First-principles data

* Li6AsO5Cl (space group F-43m), biaxial ε_∥ = +2.25%, (001) plane: HSE06@PBE theoretical band gap 5.54 eV
* ordered MgS0.6Se0.4 (space group I-4m2): revTPSS theoretical band gap 3.15 eV